Compound; Space group; Case; Method; Remark; Result
Ta; Im-3m; tensile axis ∥ [110], all other σij = 0; r²SCAN; past the first instability in r2SCAN; "lowest phonon frequency (over a small supercell's wavevectors without the translations, negative if imaginary, at 10% tensile strain) -0.71 THz; lowest phonon frequency (over a small supercell's wavevectors without the translations, negative if imaginary, at 12.5% tensile strain) -0.87 THz; lowest phonon frequency (over a small supercell's wavevectors without the translations, negative if imaginary, at 20% tensile strain) -0.38 THz; lowest phonon frequency (over a small supercell's wavevectors without the translations, negative if imaginary, at 30% tensile strain) -1.49 THz"
BAs; F-43m; slip by 1/6[11-2] on (111), in the glide set, beside an intrinsic fault, as in twinning; LDA on r2SCAN geometries; not checked against measurements; "unstable stacking fault energy (relaxed only along the normal, relative to the perfect crystal) 2466 mJ/m²; fault energy after the whole slip (relaxed only along the normal, relative to the perfect crystal) 4.6 mJ/m²"
fluorinated wurtzite ZnO (10-10) surface with an F coverage of 11.9 nm⁻²; -; ligand transfer F* + Hacac → acac* + HF, which hands acac to a top Zn atom (originally bonded to 4 F and 1 O), surface unit cell of 1.34 nm²; HSE06-D3(BJ)//r2SCAN+rVV10; "not checked against measurements; the surface is metastable, as it has a lower form"; "adsorption energy before reaction (negative if bound) -1.09 eV; reaction energy (from the separated reactants to the separated products) -0.39 eV; reaction energy (from the separated reactants to the adsorbed products, before desorption) -0.53 eV; desorption energy of the gaseous product 0.14 eV; reaction energy (from the separated reactants to the separated products, in the surface's lowest form found) -0.62 eV"
rutile SnO2; P42/mnm; Li on Sn's site, charge -3; GGA-PBEsol; -; "on-site force constant of Li (softest direction) 2.0 eV/Å²; on-site force constant of Li (intermediate direction) 2.5 eV/Å²; on-site force constant of Li (stiffest direction) 3.8 eV/Å²"
the aqueous cleavage of the In-P bond of InCl2(H2O)-PH2 (a cluster model of InP) by water; -; 3 further explicit waters, in pure water, hydrolysis; PBE0-D3(BJ)/SMD//B3LYP-D4; "this method missed its lab check; the metal has fewer neighbors than in many solids, so may react far more easily than its film; the metal may hold too few waters; ωB97M-V's barriers on metals are below measured ones"; "Gibbs energy barrier at 25 °C (largest rise from the reactants or any minimum reached first) 66.9 kJ/mol; log10 of the Eyring rate per bond in s⁻¹ (25 °C, in pure water) 1.1"
Ga1 In1 O4 Zn1; P2/m; vacancy-Sn pair (V_In–Sn_In), Ga and Zn ordered in rows, charge -2, on the In site with 6 O at 2.15 to 2.21 Å and the In site with 6 O at 2.17 to 2.23 Å, atom: O with 1 Zn at 1.92 Å, 1 Sn at 1.99 Å and 1 In at 2.11 Å, 2.0 Å from the defect; PBEsol ΔSCF on r2SCAN geometries; such values missed their lab check; "core-level O 1s binding-energy shift (relative to the same site in the perfect crystal) -0.92 eV; core-level O 1s binding-energy shift (relative to the mean over O's sites in the perfect crystal) -1.15 eV"
adsorbed SiH4 on clean AlN(10-10); -; coverage 1.08 per nm², reacted: split into SiH3 (on N) and H (on Al), 1 Si-H bond opened; HSE06-D3//r2SCAN+rVV10; "not checked against measurements; other products may be lower"; reactive adsorption energy from the gas (negative if exothermic) -2.76 eV
F impurity at the Σ5 (210)[001] symmetric tilt grain boundary in face-centered cubic Cu; -; Γ = 1/0.86 atoms/nm²; r²SCAN; not checked against measurements; free-surface segregation energy from a substitutional site in bulk Cu (negative if bound) (solute left where the cleavage finds it) -2.53 eV
O⁻ formation from gaseous Mo(O)H2 by electron-induced ion-pair dissociation, leaving a rearranged MoH2⁺ fragment; -; -; r2SCAN-D4//ωB97X-D3(BJ); not checked against measurements; thermochemical threshold energy at 0 K 12.28 eV
dried amorphous SiO2, with strained, exposed Si and 1.4 free OH per nm²; -; "Hf atom (in C3H9HfO3; bonded to 3 O, and to 3 O of the surface) of reacted Hf(OMe)4 (split into C3H9HfO3 (on O and Si) and CH3O (on Si)), coverage 0.69 per nm²"; HSE06 ΔSCF on r2SCAN+rVV10 geometries; "not checked against measurements; one small patch, and a learned potential made the glass; the surface is metastable, as it has a lower form; other products may be lower; less sure for a transition metal in a compound"; core-level Hf 4f7/2 binding-energy shift (relative to Hf bonded to 4 O in gaseous Hf(OMe)4) 0.29 eV
the gas-phase insertion MoF6 + SiCl2 → Mo(SiCl2F)F5; -; -; ωB97X-D3(BJ); -; "activation entropy at 298 K and 1 bar (from separated reactants, singlet path) -145.9 J/(mol K); zero-point contribution to the activation enthalpy (from separated reactants, singlet path) 3.1 kJ/mol"
hexagonal CdSe; -; Se-site C; r2SCAN+rVV10; this charge state isn't settled; "distance from the C atom to its nearest neighbour, Se (charge +2) 1.83 Å; displacement of the C atom from the lattice site (charge +2) 2.51 Å"
clean (110) surface of tungsten; -; "N atom (in C6H6N; bonded to H and C, and to 2 W of the surface) of the adsorbed product of the step aniline → NHPh* + H* (aniline dissociates at a bond to H), surface coverage 0.88 nm⁻²"; r2SCAN on r2SCAN+rVV10 geometries; the product may have lower forms; "Bader charge of N (ground state) -1.30 e; Bader charge of N (with the core hole, counting its charge) -1.27 e; adsorbate's gain of Bader electrons with the core hole (which overstates the charge transfer) 0.70"
clean (111) surface of iridium; -; "Cl atom (in AlCl2; bonded to Al, and to Ir of the surface) of the adsorbed product of the step AlCl3 → AlCl2* + Cl*, surface coverage 0.98 nm⁻²"; r2SCAN ΔSCF on r2SCAN+rVV10 geometries; "not checked against measurements; the product may have lower forms"; "core-level Cl 2p3/2 binding-energy shift (relative to Cl bonded to Al in gaseous AlCl3, after adding the adsorbate-free surface's work function) -2.43 eV; initial-state part of the Cl 2p3/2 shift (relative to Cl bonded to Al in gaseous AlCl3, after adding the adsorbate-free surface's work function) 0.67 eV; final-state (screening) part of the Cl 2p3/2 shift (relative to Cl bonded to Al in gaseous AlCl3, after adding the adsorbate-free surface's work function) -3.10 eV"
gaseous SnCl4(NH3)⁺; -; doublet, cation of: amminetetrachlorotin; ωB97X-D3(BJ); -; zero-point energy 1.205 eV
Al/Nb co-doped tetragonal HfO2 (P42/nmc) with 6.25% Al and 6.25% Nb on the cation sites; -; fully relaxed, single Hf28Al2Nb2O64 SQS; r2SCAN+rVV10; the tetragonal cell is distorted, and is tetragonal only on average; "effective coordination number of Al 4.0; mean bond length of Al 1.800 Å; effective coordination number of Hf 6.3; mean bond length of Hf 2.114 Å; effective coordination number of Nb 6.0; mean bond length of Nb 2.019 Å"
pair of neutral O and Tc atoms in vacuum; -; lowest state found, φ defined by V(r) = (Z_1Z_2e²/4πε_0r)φ(r); scalar-relativistic r2SCAN; not checked against measurements; "screening function (0.45 Å apart) 0.0852; screening function (0.5 Å apart) 0.0703; screening function (0.6 Å apart) 0.0467; screening function (0.7 Å apart) 0.0295"
β-Si3N4(0001) with 6.0 NH2 and 6.0 NH per nm²; -; etch step (*N)2(*NH)SiF + H2(g) → (*N)2SiHF···*NH2 (H2 adding across the Si-N back bond (to *NH)), 1.50 nm² cell; ωB97M-V//r2SCAN+rVV10 with a CCSD(T) cluster correction; r2SCAN+rVV10 missed its lab check on barriers; "activation barrier (from the adsorbed state) 2.90 eV; transition-state energy (relative to the separated reactants) 2.86 eV; reverse barrier 1.00 eV"
an isolated pair of neutral P and Ta atoms; -; lowest electronic state found, classical scattering by the repulsive part of the potential, by centre-of-mass energy; scalar-relativistic PBE0; not checked against measurements; "momentum-transfer cross section (at 100 eV) 3.98 Å²; momentum-transfer cross section (at 300 eV) 2.46 Å²; momentum-transfer cross section (at 1000 eV) 1.28 Å²; momentum-transfer cross section (at 3000 eV) 0.655 Å²"
Cl-covered Si(110); -; "reaction GeH4(g) + Cl* → GeH3* + HCl(g) (exchange with a surface group; the two bonds swap partners) at a surface Si atom, 1.25 nm² cell"; r2SCAN+rVV10; includes the strain of a crowded layer; "zero-point correction to the activation barrier (from the adsorbed state) -0.05 eV; zero-point correction to the transition-state energy (relative to the separated reactants) -0.03 eV; zero-point correction to the adsorption energy before reaction 0.02 eV; zero-point correction to the reaction energy (from the separated reactants to the separated products) -0.01 eV"
a-InZnO (In:Zn = 1:3); -; "Zn atom (bonded to 5 O; 2.28 Å from the defect) at interstitial H (charge +1; as a hydroxyl; nearest metals Zn at 2.2 Å, Zn at 2.3 Å, In at 2.7 Å, In at 2.8 Å and Zn at 2.9 Å)"; r²SCAN; "such values missed their lab check; a learned potential made the glass"; "quadrupole coupling C_Q of ⁶⁷Zn 17.5 MHz; field-gradient asymmetry η 0.82"
AlH2 on Rh(111); -; -; rev-vdW-DF2; a bond is so stretched that an adsorbate may be little more than its pieces; "net Bader charge on the adsorbate 1.08 e; work function change on adsorption (one adsorbate per 1.01 nm²) -0.05 eV; highest harmonic wavenumber of the adsorbate 1879 cm-1"
amorphous Ga-Zn oxide (Ga:Zn = 1:2); -; "Ga atom (neighbours O at 1.82, 1.83, 1.87 and 1.91 Å; nearest metal Zn at 3.02 Å; 5.03 Å from the defect) at an O vacancy (charge +1; the missing O was bonded to 1 Ga and 2 Zn; nearest metals Ga at 1.7 Å, Zn at 1.9 Å, Zn at 2.3 Å, Ga at 3.0 Å and Ga at 3.5 Å)"; HSE06 on r2SCAN geometries; "not checked against measurements; a learned potential made the glass; this method's Ga and In couplings were 30 to 70% too small in two measured radicals; the isotropic part lacks core polarization; this form is never the stable one in HSE06"; "isotropic ⁶⁹Ga hyperfine coupling 37.5 MHz; principal ⁶⁹Ga hyperfine value (smallest in size) 35.8 MHz; principal ⁶⁹Ga hyperfine value (middle in size) 35.9 MHz; principal ⁶⁹Ga hyperfine value (largest in size) 40.8 MHz"
hydroxylated monoclinic HfO2 (-111) facet with 2.3 terminal OH and 2.3 μ-OH groups per nm²; -; "Cl atom (bonded to Hf of the surface; accepting an H bond from O) of reacted Si(nPr)Cl3 (split into C3H7Cl2Si (on Hf and O) and Cl (on Hf)), surface coverage 0.76 nm⁻²"; r2SCAN on r2SCAN+rVV10 geometries; other products may be lower; "Bader charge of Cl (ground state) -0.69 e; Bader charge of Cl (with the core hole, counting its charge) 0.04 e; adsorbate's gain of Bader electrons with the core hole (which overstates the charge transfer) 0.22"